Calculated properties

PBEsol gives the (001) surface of ZrTiO4 (space group I41/a) (10.4 Å film) a specific surface energy of 1.06 J/m2.
revPBE predicts that a (110)-oriented CoCu₂ surface (space group I4/mmm) (thickness t = 8.7 Å) (remark: doubtful: it includes the strain energy of another functional's geometry) has a specific surface energy of 1.79 J/m2.
r2SCAN+rVV10 gives As at the S position (site 1 of 4) in HfSnS₄ (space group P3m1) (1 of 16 replaced) (remark: doubtful: the moment doesn't fit the electron count, so bands are partly filled on this k-mesh) a total spin moment per cell of 0.556 Bohr magnetons and a highest spin moment of any atom of 0.132 Bohr magnetons.
PBE predicts that a (010)-oriented YSc₂N₃ surface (space group Immm) (thickness t = 7.0 Å) has an ionisation energy of 3.33 eV.
GW (G0W0 from PBE) predicts that Na3LiCl4 (space group Pm-3m) has a calculated electronic band gap of 8.13 eV.
RPBE gives a neutral native N interstitial in MoN (space group P6₃/mmc) (supercell size: 32 atoms, chemical potential limit: N-rich) (remark: doubtful: it includes the strain energy of another functional's geometry) a formation enthalpy of 4.62 eV.
PBE predicts that a film with its surfaces parallel to the (001) planes of In (thickness: approx. 12 Å) has an electronic density of states near the Fermi level (within about 0.2 eV) of 0.540 states/eV per atom.
HSE06@PBE predicts that a (110)-oriented thortveitite-type In₂Si₂O₇ surface (thickness t = 5.2 Å) has an electron affinity of 4.94 eV.
PBEsol gives a (010)-oriented PbSO₃ surface (space group P2₁/m) (thickness t = 10.6 Å) an ionisation energy of 6.13 eV.
PBE predicts that a (110)-oriented ordered Sc₀.₅In₀.₅N surface (space group P4/mmm) (thickness t = 4.5 Å) (remark: doubtful: it includes the strain energy of another functional's geometry) has a specific surface energy of 0.85 J/m2.
LDA+U predicts that MnFeC₂O₆ (space group R-3) (remark: not the ground state) has a highest spin moment of any atom of 4.639 Bohr magnetons.
PBEsol gives a (11-20)-oriented Li₅Mg surface (space group P-6m2) (thickness t = 4.6 Å) an electronic density of states near the Fermi level (within about 0.2 eV) of 0.671 states/eV per atom.
PBEsol gives the (010) surface of ScAl2In3N6 (space group C2/m) (9.4 Å film) a calculated electronic band gap of 0.00 eV.
PBEsol predicts that ordered W₀.₅Mo₀.₅C (space group Pmm2) has an electronic density of states near the Fermi level (within about 0.4 eV) of 0.189 states/eV per atom.
PBE+D3(BJ) gives a (10-10)-oriented Ga₃AlIn₂N₆ surface (space group P31m) (thickness t = 14.8 Å) an electron affinity of 4.16 eV.
PET-OMat-S (machine-learned potential) gives Hf₂PtNiSn₂ (space group R3m) a Voigt–Reuss–Hill shear modulus of 70.06 GPa, a VRH-averaged elastic modulus E of 178.4 GPa, a second-order elastic constant C11 of 221.7 GPa, a second-order elastic constant C12 of 88.61 GPa, a second-order elastic constant C13 of 83.11 GPa and a second-order elastic constant C33 of 228.0 GPa.
SCAN gives a neutral Sb monovacancy in AlSb (space group P3m1) (biaxial ε∥ = +1% on (0001), 36 atoms/cell) (remark: doubtful) a total spin moment per cell of 0.500 Bohr magnetons and a highest spin moment of any atom of 0.037 Bohr magnetons.
r2SCAN gives the (110) surface of rock-salt RbH (space group Fm-3m) (12.6 Å film) (remark: doubtful: it includes the strain energy of another functional's geometry) a specific surface energy of 0.29 J/m2.
PBEsol gives a (10-10)-oriented HfZr₂N₃ surface (space group P-3m1) (thickness t = 11.1 Å) a vacuum work function of 3.83 eV.
PBE predicts that Sc₂Ni₂Sn (space group P4/mbm) has an electronic density of states near the Fermi level (within about 0.2 eV) of 0.657 states/eV per atom.
vdW-DF2 gives Cl at the Br position in a sheet of ordered YCI₀.₅Br₀.₅ (1 of 4 replaced) an electronic density of states near the Fermi level (within about 0.4 eV) of 0.258 states/eV per atom.
LDA gives CsAg₃S₂ (space group C2/m) a calculated minimum direct band gap of 0.363 eV.
PBE gives a (010)-oriented ordered AlP₀.₅As₀.₂₅Sb₀.₂₅ surface (space group Cm) (thickness t = 4.1 Å) an electron affinity of 3.69 eV.
optB88-vdW predicts that a (101)-oriented LaSbTe surface (space group P4/nmm) (thickness t = 7.9 Å) has a calculated minimum direct band gap of 0.354 eV.
GLLB-SC predicts that a 2D form of WMo₂S₆ (space group Cm) (1-layer) has a calculated electronic band gap of 2.32 eV.
r2SCAN gives Ti₆SeS₅ (space group P-6m2) (remark: doubtful: the average over energy may be far from the value at the Fermi level itself, and can even change the other way) an electronic density of states near the Fermi level (within about 0.4 eV) of 0.539 states/eV per atom.
r2SCAN predicts that the (11-20) surface of CdHg2SeTe2 (space group P3m1) (6.9 Å film) has an electron affinity of 4.04 eV.
PBE gives a (110)-oriented CuAsN₂ surface (space group I-42d) (thickness t = 4.8 Å) a calculated electronic band gap of 0.00 eV.
optB86b-vdW predicts that ordered AlSe₀.₈₇₅S₀.₁₂₅ (space group Cm) has a calculated widest DOS gap near the Fermi level EF of 1.217 eV and a calculated E_gap (HOMO-LUMO) of 1.217 eV.
PBE predicts that a neutral Ga monovacancy in ordered In₀.₅Ga₀.₂₅Al₀.₂₅N (space group Pm) (supercell of 32 atoms) has a calculated widest DOS gap near the Fermi level EF of 0.493 eV and a calculated E_gap (HOMO-LUMO) of 0.043 eV.
revPBE+D3(BJ) predicts that Ga at the Si position in LaCu₂Si₂ (space group I4/mmm) (1 of 10 replaced) (remark: doubtful: it includes the strain energy of another functional's geometry) has a substitution energy E_sub of 0.39 eV.
HSE06@PBE gives a sheet of PbGe3SSe2Te a calculated electronic band gap of 1.53 eV.